Simulation summary

Formula  System  Theory  Length of the newly formed Ge-Ge bond in the product [Å]  H-Ge bond length of the newly formed bond in the product [Å]
otherwise H-covered Ge(110)  reaction GeH3C4H9(g) → GeH2C4H9* + H* (dissociative adsorption) at two bonded surface atoms (bare Ge and bare Ge), 1.36 nm² cell  r2SCAN+rVV10  2.45  1.54
Si(110) with H termination away from the reaction site  reaction GeH4(g) → GeH3* + H* (dissociative adsorption) at two bonded surface atoms (bare Ge and bare Ge), 1.25 nm² simulation cell  r2SCAN+rVV10  2.43  1.54